DFT results

- FeCoPtPd (Pmmm): r²SCAN (remark: doubtful: it includes the strain energy of another functional's geometry) heat of formation -0.2 eV/atom
- WLi8Se3O16 (P2): HSE06 heat of formation -1.6 eV/atom
- CdIn2O4 (P-42m): PBEsol heat of formation -1.2 eV/atom
- Cs2YScSe4 (P-3m1): rSCAN (remark: doubtful: it includes the strain energy of another functional's geometry) heat of formation -1.9 eV/atom
- Pd3Sb (Pm-3m): revTPSS heat of formation -0.4 eV/atom
- Mo3WNb4 (I4/mmm), I4/mmm chemical order, 42% hetero-pairs: OFR2 (remark: doubtful: it includes the strain energy of another functional's geometry) heat of formation -0.1 eV/atom
- C4H6O2Se2 (P-1): LDA (remark: doubtful: it includes the strain energy of another functional's geometry) heat of formation -0.4 eV/atom
- Al3Ni4W (I4/mmm): HSE06 (remark: doubtful: it includes the strain energy of another functional's geometry) heat of formation -0.4 eV/atom